- ScInAlN3 (P3m1), (11-20) surface, 7.8 Å film: DFT (PBEsol) VBM depth below vacuum 4.11 eV
- vacancy-ordered double perovskite Cs₂TeCl₆(111) slab (Fm-3m), 18.7 Å film: DFT (PBE) VBM depth below vacuum 6.15 eV
- ZrTiO4 (C2/m), (100) surface, 12.1 Å film: MS2 VBM depth below vacuum 7.49 eV
- CsNa₂BO₃, (100)-oriented slab, about 9 Å thick, with Se for the outermost O: PBE0@PBE VBM depth below vacuum 4.60 eV